Computed values

MgNi2Al in P6_3/mmc, no. 194 was studied in DFT-LDA, where its aggregate shear-wave velocity VS equals 3.354 km s⁻¹ and its θD^el equals 470.5 K.
Within HSE06 hybrid DFT, Sc2Ag2Cu2CdIn in P-4m2 (remark: doubtful) is found to have an aggregate shear-wave velocity VS of 2.011 km s⁻¹ and a θD^el of 257.1 K.
Within DFT (PBEsol), Ba2PtNiSb2 in P-6m2, no. 187 is found to have an aggregate shear-wave velocity VS of 1.789 km s⁻¹ and a θD^el of 196.4 K.
YAgCuGa in F-43m was studied in DFT (PBEsol) (remark: doubtful), where its aggregate shear-wave velocity VS equals 1.038 km s⁻¹ and its θD^el equals 135.7 K.
Within r2SCAN meta-GGA, AmBi in R-3m, no. 166 is found to have an aggregate shear-wave velocity VS of 1.258 km s⁻¹ and a θD^el of 128.6 K.
Within r2SCAN meta-GGA, InGa3N4 in Pmm2, no. 25 is found to have an aggregate shear-wave velocity VS of 3.813 km s⁻¹ and a θD^el of 546.6 K.
Within vdW-DF2, Zr2MnIn in P4/mmm is found to have an aggregate shear-wave velocity VS of 2.225 km s⁻¹ and a θD^el of 270.7 K.
RhNiSi3Ge in P2/m, no. 10 was studied in PET-OMat-S (machine-learned potential), where its aggregate shear-wave velocity VS equals 2.144 km s⁻¹ and its θD^el equals 294.1 K.